- Au3Hg4 (space group I4/mmm): MS-PBEl (remark: doubtful: it includes the strain energy of another functional's geometry) formation energy 0.1 eV per atom
- Bi2ClNdO4 (space group P4/mmm): DFT (r2SCAN) formation energy -2.2 eV per atom